Computed values

According to r2SCAN, Be_In substitutional defect at a 90° Shockley partial with P core in InP (F-43m) (Burgers vector 1/6⟨112⟩, line along ⟨110⟩, glide plane (111), core structure: glide set, with the double-period reconstruction, one defect per 16.7 Å of line) has a dNN(Be) at the dislocation core, q = -1 of 2.17 Å, a q_Löwdin(Be) at the dislocation core, defect charge q = -1 of 1.38 e, a distance of the lowest-energy site from the dislocation core centre, charge state -1 of 4.3 Å and a percentage excess in Voronoi volume, in the pristine core, at its preferred site in charge state -1 of -3.3 %.